DFT results

loss of neutral Zr from gas-phase Zr(OH)⁺ to give OH⁺ by ωB97M-V//ωB97X-D3(BJ) (remark: not checked against measurements; an atom's spin-orbit lowering may be too small) => dissociation energy at 0 K 11.95 eV
gas-phase dissociation SnMe2(OH)⁺ → SnMe2 + OH⁺ by ωB97M-V//ωB97X-D3(BJ) (remark: not checked against measurements) => dissociation energy at 0 K 9.17 eV
gas-phase dissociation InH(NEt2)⁺ → InH + NEt2⁺ (rearranged) by ωB97M-V//ωB97X-D3(BJ) (remark: not checked against measurements) => dissociation energy at 0 K 0.15 eV
Ag⁺ + CO dissociation channel of gaseous Ag(CO)⁺ by ωB97M-V//ωB97X-D3(BJ) (remark: not checked against measurements) => dissociation energy at 0 K 0.98 eV